{"compound": "C2H18N18", "space_group": "P-1", "method": "r²SCAN+rVV10", "electron effective mass m* [m₀]": 11.00}
{"compound": "ZrIn2Br4Cl2", "space_group": "C2/m", "method": "r²SCAN+rVV10", "VB1–VB2 splitting [eV]": 0.26}